## a-InGaZnO4 at a low density of 5.53 g/cm³, O atom (bonded to 1 In and 2 Ga; 3.06 Å from the defect) at an O vacancy (charge +2; the missing O was bonded to 1 Ga and 2 Zn; nearest metals Zn at 2.3 Å, Ga at 2.3 Å, Ga at 3.0 Å, Zn at 3.2 Å and Ga at 3.8 Å)
r2SCAN results
remark: not checked against measurements; a learned potential made the glass; includes a lasting rearrangement of the glass; without the cell's charged background, about 0.2 eV higher per unit of positive charge; with the core hole its sign may differ
O 1s binding energy shift in the initial-state approximation, relative to the O mean in the pristine film: 0.12 eV
initial-state O 1s core-level shift (CLS) from the same atom's binding energy in the pristine structure: 0.21 eV